{"compound": "clean AlN(10-10) surface", "system": "C atom (bonded to 2 C and F) of intact adsorbed hexafluorobutadiene, surface coverage 1.08 nm⁻²", "method": "r2SCAN+rVV10", "remark": "at best metastable, as a reacted form is lower", "d_min(C–C) [Å]": 1.33, "maximum bond distance r_max(C–C) [Å]": 1.46, "interatomic distance between bonded C and F atoms [Å]": 1.45, "Δz above the uppermost heavy atom of the adsorbate-free surface [Å]": 2.4}